Calculated properties

* MgCdGe2As4 (C2, no. 5), chemically ordered, C2: r2SCAN meta-GGA CBM effective mass 0.06 mₑ
* HfTiVTa2C5 (Pm), +1.6% biaxial strain in the (001) plane: r2SCAN meta-GGA volume per atom 11.0 Å3/atom
* LiLa2AgO2Te2 (P-4m2): HSE06 hybrid DFT computed lowest direct bandgap 2.949 eV
* In4TeS3 (P21): PET-MAD-S 1.6 (machine-learned potential) formation energy from the elements -0.61 eV/atom
* Ba2AgIn7 (P-4m2, no. 115): r2SCAN meta-GGA volume per atom 29.3 Å3/atom
* Pt2PdNi4 (C2/m, no. 12), moments aligned ferromagnetically: WC magnetic moment per atom 0.53 μ_B/atom
* ZrW2TaC4 (C2/m, no. 12): r2SCAN meta-GGA volume per atom 11.1 Å3/atom
* W2Mo2S5Te3 (P3m1): rev-vdW-DF2 volume per atom 20.4 Å3/atom
* SrMnAl6 (P4/mmm, no. 123): HSE06 hybrid DFT (remark: doubtful) volume per atom 20.5 Å3/atom
* Co4Ni (Immm, no. 71), (100)-plane biaxial strain: +2%: DFT (PBEsol) a-axis lattice constant 2.406 angstrom, cell length b 3.554 angstrom, c lattice constant 12.45 angstrom, D_calc 9.185 g/cm^3, average nearest-neighbor distance 2.406 angstrom, shortest center-to-vertex distance in the Ni coordination polyhedron 2.406 angstrom
* WHf3S4Se4 (Cm), Cm order with 33% unlike pairs: r2SCAN meta-GGA mean density of states in a window of roughly ±0.4 eV centred on EF 0.210 states/eV per atom, energy per atom referenced to the R3m atomic arrangement -37.35 meV/atom
* SrAg2SiO3Se (P1, no. 1): DFT (PBEsol) (remark: doubtful: it relaxed to a cell whose proportions differ from the given one's by over 8%) computed lowest direct bandgap 1.007 eV